ZnBe4S5 (I-4) | DFT-r2SCAN | enthalpy of formation: -1.2 eV atom⁻¹
SrIn2 (P63/mmc) | DFT-r2SCAN | enthalpy of formation: -0.6 eV atom⁻¹
Pb4SnTeS4 (R3m) | r²SCAN+rVV10 | enthalpy of formation: -0.6 eV atom⁻¹
Cs4Mn3F12 (Cmmm) | r²SCAN+U | enthalpy of formation: -3.0 eV atom⁻¹
TlBaLaWO6 (F-43m) | DFT-r2SCAN | enthalpy of formation: -2.7 eV atom⁻¹
TlPt2O4 (P-1) | DFT-r2SCAN | enthalpy of formation: -0.7 eV atom⁻¹
PbZr2SnO6 (R3m) | r²SCANh | enthalpy of formation: -2.7 eV atom⁻¹
Sr2GeTcO6 (P4/mcc) | r²SCAN+rVV10 | enthalpy of formation: -2.5 eV atom⁻¹